crystal; space group; system; functional; remark; result
O adatom on clean MgO(100); -; adsorbate density 0.71 nm^-2; rev-vdW-DF2//r2SCAN+rVV10; not checked against measurements; "adsorption energy, negative when adsorption is favourable -2.45 eV; adsorption energy per half O2 molecule consumed, free O2 as reference 0.63 eV"
HfO2 in the polar orthorhombic Pca2_1 structure with La replacing 6.25% and Ce replacing 3.12% of the cations, charge-balanced by vacancies on 1.56% of the O sites; -; σ = 0, Hf29La2CeO63 SQS (one configuration), monodomain, direction 1 = longest axis, direction 3 = +P defined from the fluorite structure; DFT (LDA); not checked against measurements; "elastic modulus C44 88 GPa; elastic modulus C55 83 GPa; elastic modulus C66 118 GPa"
intermediate in the aqueous oxidation of the Ge-H bond of Ge(SiH3)2F-H (a cluster model of SiGe) by HO2⁻; -; "3 further explicit waters, etchant at 1 mol/L, multistep oxidation; at this point: adduct"; ωB97M-V/SMD//B3LYP-D4; -; "Wiberg bond order between the central Ge and the leaving H 0.92; intrinsic atomic orbital partial charge on the central germanium atom 0.51 e; intrinsic atomic orbital (IAO) charge of the departing hydrogen -0.10 e; Ge-O Wiberg bond order (new bond) 0.46"
InGaZnO4 in the amorphous phase; -; "In atom (bonded to 5 O; 3.90 Å from the defect) at interstitial H (charge -1; as a hydroxyl; nearest metals Zn at 2.3 Å, Ga at 2.3 Å, Ga at 2.5 Å, Ga at 2.6 Å and Zn at 2.9 Å)"; LAK on r2SCAN geometries; "such values missed their lab check, which had only other elements; a learned potential made the glass; it may ionize in a larger cell; metals trap two of the electrons, and in HSE06 such forms are almost never as stable as charge +1"; ¹¹⁵In quadrupolar coupling constant C_Q 295 MHz
a Ge dangling bond (backed by two Ge and one O) near the interface of Al2O3 on Ge(001); -; 0.3 Å into the Ge from interface 2, the lower (001) face of Ge against Al2O3, total charge 0, reaction: Ge• + H2 → Ge-H + H; DFT-HSE06; "one path at one site in one model; the released atom ends up bonded, not free; an end point may not be fully relaxed; the path dips below its start; not checked against measurements"; initial-state energy on the reaction path, measured from the bare neutral dangling bond and isolated H2 0.37 eV
4H-SiC; -; H interstitial complexed with a native C interstitial, 4H polytype, charge -1, on the C site with 4 Si at 1.88 to 1.90 Å, atom: Si with 5 C at 1.84 to 1.94 Å, 1.8 Å from the defect; PBEsol ΔSCF on r2SCAN geometries; "such values missed their lab check; the frozen core may make Si's shifts 10 to 20% too large"; "Si 2p binding energy shift with respect to the corresponding site in the pristine bulk -0.63 eV; Si 2p core-level binding energy shift relative to the average over Si sites in the perfect crystal -0.65 eV"
bare tungsten(110); -; inhibitor layer of methanesulfonic acid (bound by MeSO3H → CH3SO3* + ½ H2), 1.48 nm² supercell; rev-vdW-DF2//r2SCAN+rVV10; r2SCAN+rVV10 missed its lab check on layers' densities and losses; "ΔE per molecule added, θ = 4 → 4.7 nm⁻² -2.08 eV; ΔE per molecule added, θ = 4.7 → 5.4 nm⁻² -1.61 eV; ΔE per molecule added, θ = 5.4 → 6.1 nm⁻² -0.38 eV; ΔE per molecule added, θ = 6.1 → 6.7 nm⁻² 1.64 eV"
AlCl2I* → AlClI* + Cl* on the Al-terminated Al3Ti(110) surface; -; -; rev-vdW-DF2; -; "Al-Cl bond length in the transition state (breaking bond) 3.10 angstrom; rigid-slab imaginary frequency at the first-order saddle point, given as a positive number 69 cm^-1; net Bader charge on the adsorbate in the activated complex -1.48 e; change in forward activation energy on including zero-point energy -0.01 eV"
the reaction HCl* + O* → OH* + Cl* on Cu(111); -; -; rev-vdW-DF2; -; "Cl-H bond length in the transition state (breaking bond) 1.30 angstrom; H-O bond length in the transition state (forming bond) 3.92 angstrom; rigid-slab imaginary frequency at the first-order saddle point, given as a positive number 120 cm^-1; net Bader charge on the adsorbate in the activated complex -0.92 e; change in forward activation energy on including zero-point energy 0.02 eV"
polar orthorhombic (Pca21) HfO2 with Ce on 6.25% of the cation sites; -; (111) film at +2% biaxial strain, one quasi-random Hf30Ce2O64 cell, uniform polarization reversal with the polar and spacer layers swapping roles; r2SCAN+rVV10; another path to the same state is lower; "saddle-point volume per cation site 35.92 Å^3; theoretical band gap (at the transition state) 2.44 eV"
clean (111) surface of rhodium; -; "C atom (bonded to 3 H and C; 3.4 Å above the adsorbate-free surface's top heavy atom; one of 3 alike) of intact adsorbed Si(OEt)4, 1.01 nm⁻² coverage"; r2SCAN on r2SCAN+rVV10 geometries; the hole is probably overscreened in this small cell; "Bader charge on C in the core-hole state, including the charge of the hole -1.10 e; core-hole-induced increase in the adsorbate's Bader electron count (overestimates CT) 0.40"
amorphous In2O3; -; O atom (bonded to 3 In at 2.08 to 2.16 Å), defect-free, quenched sample 1; DFT-r2SCAN; "such values missed their lab check; a learned potential made the glass"; "electric quadrupole coupling constant C_Q of the O-17 nucleus 3.91 MHz; electric field gradient asymmetry parameter 0.19"
monoclinic HfO2; P21/c; C on O's site next to interstitial H, on the O site with 4 Hf neighbours at a mean 2.20 Å, net spin 1 μB at charge -2 and 0 μB at charge -3; HISS; "one charge is never the lowest (negative U); the pair isn't bound at some charges; the host also self-traps holes; such barriers missed their lab check, and real ones can be far lower"; Marcus activation energy for hole capture by the defect in charge state -3 1.91 eV
amorphous Ga-Zn mixed oxide with a molar Ga-to-Zn ratio of 1:1; -; "O atom (bonded to 3 Ga; 3.51 Å from the defect) at interstitial H (charge -1; as a hydroxyl; nearest metals Ga at 2.4 Å, Zn at 2.4 Å, Ga at 2.7 Å, Ga at 2.8 Å and Ga at 2.8 Å)"; HSE06 on r2SCAN geometries; "such values missed their lab check; a learned potential made the glass; metals trap two of the electrons, and in HSE06 such forms are almost never as stable as charge +1; includes a lasting rearrangement of the glass"; electric quadrupole coupling constant C_Q of the O-17 nucleus 6.14 MHz
Be12W; I4/mmm, no. 139; crystal structure from r2SCAN; LAK + Boltzmann transport with a constant mean free path; "the same calculation in r2SCAN missed its lab check; a component's sign depends on the scattering that is assumed"; "low-field ordinary Hall constant at 295 K for a field applied along the a direction (positive if hole-like) -0.273 ×10⁻¹⁰ m³/C; low-field ordinary Hall coefficient RH at 295 K for B ∥ c 1.08 ×10⁻¹⁰ m³/C; ordinary ⟨RH⟩ (295 K, B → 0, orientation average) 0.178 ×10⁻¹⁰ m³/C"
Ru(CH3)F4* fragmentation step giving RuF4* + CH3* on an Ru(0001) slab; -; -; harmonic transition-state theory on rev-vdW-DF2; "this method missed its lab check on barriers; further bonds break past the saddle"; "log10(kf/s⁻¹) at 200 °C 10.3; log10(kf/s⁻¹) at 300 °C 10.7; log10(kf/s⁻¹) at 400 °C 11.0; log10 of the site-normalized backward rate constant in s⁻¹ at unit coverages, 300 °C 6.4"
wurtzite CoO(0001) with 5.7 bridging OH per nm² (a model of cobalt's native oxide); -; "reaction [C6H6N]* + Hf(NMe2)4 → NMe2* + [C6H6N]Hf(NMe2)3 (Hf(NMe2)4 = tetrakis(dimethylamido)hafnium) at a full inhibitor layer of aniline (bound by aniline + OH* → C6H6N* + H2O; 3.6 per nm²), less one molecule per cell,, 1.40 nm² cell, gas at 10 Pa"; transition-state theory on optB88-vdW//r2SCAN+rVV10; "not checked against measurements; a higher saddle may lie on the way; from a constrained structure, not a true saddle; in the adsorbed product the ligand only bridges to the surface; the products lie above the transition state; the top may be a constrained point on the way into the layer; this method nearly closes the oxide's gap; with estimated vibrations"; base-10 logarithm of the reverse rate coefficient in s⁻¹ at 250 °C 9.1
Ga vacancy near the interface of Al2O3 on GaN(0001); -; 0.8 Å into the GaN from interface 1, the Ga face, (0001), of GaN against Al2O3, at a site bonded to 3 N + 1 O, Fermi level at the VBM of GaN, against α-Ga; DFT-r2SCAN; "one site in one model; not checked against measurements"; ΔHf (q = -1) 7.79 eV
palladium solute at the Σ9 (114)[1-10] coincidence-site-lattice symmetric tilt boundary in bcc molybdenum; -; 1 solute atom per 0.84 nm²; DFT-PBEsol; only its sign in r2SCAN was checked against measurements; free-surface minus interface segregation energy per solute atom (Rice-Wang, negative = embrittling), with the solute at its as-cleaved surface site -0.75 eV
clean TiN(100); -; "reaction Mo(PhEt)2 → Mo(PhEt)* + PhEt* (Mo(PhEt)2 = bis(ethylbenzene)molybdenum) at a full inhibitor layer of butanethiol (bound by BuSH → C4H9S* + ½ H2; 5.6 per nm²), less one molecule per cell,, 1.78 nm² supercell, gas pressure 10 Pa"; transition-state theory on rev-vdW-DF2//r2SCAN+rVV10; "not checked against measurements; a structure isn't fully relaxed; from a constrained structure, not a true saddle; its electronic state is in doubt; the final products' energy is unknown; the inhibitors move aside, over an unknown barrier; the reference layer relaxed to a lower form; with estimated vibrations"; "common logarithm of the net per-site reaction rate in s⁻¹ at 150 °C, competition from other reactions ignored -94.4; common logarithm of the net per-site reaction rate in s⁻¹ at 250 °C, competition from other reactions ignored -76.7; common logarithm of the net per-site reaction rate in s⁻¹ at 350 °C, competition from other reactions ignored -64.6"
wurtzite AlN with Gd on 16.7% of the cation sites; -; (0001) film at -1% biaxial strain, one quasi-random Al40Gd8N48 cell; DFT-r2SCAN; the same calculation in r2SCAN+rVV10 missed its lab check; thickness-mode electromechanical coupling coefficient kt² 5.4 %
dissociation of aqueous [Sn(NH3)2(H2O)2]²⁺ into [Sn(NH3)2(OH)(H2O)]⁺ and H⁺; -; -; ωB97M-V/SMD//B3LYP-D4 with 12 explicit outer waters plus a DLPNO-CCSD(T) correction found without them; "the same calculation in ωB97M-V/SMD missed its lab check; the method's mean absolute error on like measurements is 1.9 log units"; dissociation constant (pKa, 25 °C) 3.0
Pca21-phase ZrO2 with V on 12.5% and vacancies on 3.12% of the cation sites, the vacancies compensating the dopant charge; -; fully relaxed Zr27V4O64 supercell, one special quasi-random structure; DFT-HSE06; "not checked against measurements; the polar phase is strongly distorted"; theoretical band gap (counting any defect levels) 3.81 eV
Cu3Ba2P4; Ibam, no. 72; r2SCAN-optimized geometry with lattice parameters c < a < b; DFT-PBEsol; -; average Fermi velocity 4.92 ×10⁵ m/s
gaseous CrI; -; name: chromium monoiodide; PBE0-D3(BJ)//ωB97X-D3(BJ); "not checked against measurements; a ground state's spin is unsure; probably a little low, as the bonds to iodine come out too short"; E(neutral) − E(anion) at the anion's equilibrium geometry 1.48 eV
monoclinic (P21/c) HfO2 with Yb on 18.8% of the cation sites and compensating vacancies on 4.69% of the O sites; -; stress-free, one quasi-random Hf26Yb6O61 cell; DFT-PBEsol; -; "tr(ε^S)/3 (static, relative) 17.2; lowest principal static dielectric constant at constant strain 15.2; middle eigenvalue of the static dielectric tensor at fixed strain 17.6; ε_max^S (static, largest principal value) 18.7"
a-Al2O3/a-SiO2 stack; -; "Al atom (bonded to 3 O at 1.79 to 1.88 Å and 1 Al at 2.60 Å; 1.5 Å from the defect's centre; 4.3 Å into the amorphous Al2O3 from the interface) at an O vacancy (charge -2; 4.4 Å into the amorphous Al2O3 from the interface) in a stack"; DFT-HSE06; "one small model of the interface; includes a wider rearrangement of the stack"; q_Al (IAO, ground state) 0.88 e
gas-phase dissociative electron attachment e⁻ + IrMe(CO) → Ir(CO) + CH3⁻; -; -; ωB97M-V//ωB97X-D3(BJ); not checked against measurements; thermodynamic threshold (T = 0 K) 2.19 eV
hydroxylated α-Al2O3(0001), with 15.3 bridging OH per nm²; -; "Cl atom (in Cl3Hf; bonded to Hf; accepting an H bond from O; Cl-Hf 2.40 Å; one of 2 alike) of the adsorbed product of the step O-H* + HfCl4 → O-HfCl3* + HCl, coverage 0.73 per nm²"; HSE06 ΔSCF on r2SCAN+rVV10 geometries; "not checked against measurements; the product may have lower forms"; Cl 2p3/2 CLS vs. Hf-bonded Cl in gas-phase HfCl4 -3.29 eV
amorphous mixed oxide of indium, gallium and zinc in the atomic proportions 1:1:2; -; O atom (neighbours Ga at 1.83 Å (which has 4 O), Zn at 1.91 Å (4 O), Zn at 1.94 Å (4 O), Zn at 2.50 Å (5 O)), defect-free quenched model 1 in its rearranged, lower-energy state, convolved with a 1 eV broadening function, energy axis calibrated on the observed ZnO peak; LAK with a full core hole on r2SCAN geometries; "not checked against measurements; a learned potential made the glass"; "cross section at the 1st of 3 maxima in the O K-edge NEXAFS spectrum 1.03 Mb; σ_peak (O K-edge, 2nd of 3 peaks) 1.02 Mb; O K-edge absorption cross section at the 3rd of 3 peaks 0.38 Mb"
gas-phase DEA reaction TiF4(PH3) + e⁻ → TiF3(PH3)⁻ + F; -; -; PBE0-D3(BJ)//ωB97X-D3(BJ); not checked against measurements; thermodynamic threshold (T = 0 K) 4.57 eV
amorphous In-Ga-Zn oxide (In:Ga:Zn = 1:3:2); -; "Ga atom (bonded to 4 O; 2.47 Å from the defect) at an O vacancy holding two H (charge +2; as one H on metal and a hydroxyl; the missing O was bonded to 2 In, 1 Ga and 1 Zn; nearest metals Ga at 1.7 Å, In at 2.2 Å, Zn at 2.6 Å, In at 2.7 Å and Ga at 3.7 Å)"; HSE06 on r2SCAN geometries; "such values missed their lab check; a learned potential made the glass"; ⁷¹Ga C_Q 38.5 MHz